TiPdAu in I4mm
functional: OFR2
remark: doubtful: it includes the strain energy of another functional's geometry
enthalpy of formation: -0.6 eV per atom

Zr2TaFe in P4mm
functional: LDA
DOS within ~0.2 eV of E$_F$: 1.115 states/eV per atom
mean Fermi velocity ⟨v$_F$⟩: 2.597 10⁵ m/s
spin polarisation in the vicinity of the Fermi level: 1.78 %
maximum local spin moment: 0.776 μB

Ti$_3$Pt$_2$NiGe$_3$ in Imm2, no. 44
functional: r²SCAN
electron effective mass m*: 1.48 m₀

Sr$_5$BiAs$_2$ in Fmmm, no. 69, Ni$_{\mathrm{As}}$ defect, substitution level 1/8
functional: r²SCAN+rVV10
DOS within ~0.4 eV of E$_F$: 0.153 states/eV per atom
spin polarisation in the vicinity of the Fermi level: -5.05 %
total spin magnetic moment of the cell: 3 μB
maximum local spin moment: 0.159 μB

TiPt$_2$Al in P4/mmm, no. 123, (110) surface, 8.0 Å thick
functional: PBEsol
DOS within ~0.2 eV of E$_F$: 0.901 states/eV per atom

FeNi$_2$ in Cmcm, no. 63, (001) surface, 3.5 Å thick
functional: PBEsol+DMFT
theoretical energy band gap: 0.0 eV

LaRuSi2 in P21/m, (010) surface, 8.2 Å film
functional: PBEsol
work function: 3.8 eV

Ni$_7$Cu$_2$ in P$\bar{3}$1m, no. 162, (11$\bar{2}$0) surface, 6.4 Å thick
functional: PBEsol
mean NN distance: 2.384 Å
film thickness (nucleus to nucleus): 5.366 Å
minimum interatomic distance: 2.355 Å